Simulation summary

compound; system; method; remark; nearest-neighbour Co–Cu spacing (minimum) [Å]; shortest cobalt-cobalt distance [Å]; QTAIM (Bader) atomic charge of the Co solute [e]; segregation-induced normal expansion of the grain boundary, relative to the undecorated boundary [Å]; magnetic moment at the Co solute site [μB]
Co at the Σ11 (332)[1-10] symmetric tilt grain boundary in fcc Cu; substituting for Cu, 3.34 solute atoms per nm²; r²SCAN; the solute's site lies off the boundary plane; 2.49; 2.53; 0.15; 0.00; 1.81